DFT results

| Formula | Symmetry | System | Functional | Calculated bandgap [eV] |
|---|---|---|---|---|
| MgSc₂Pt₂ | No. 127 | (100)-oriented surface, 14.9 Å film | HSE06 | 0.00 |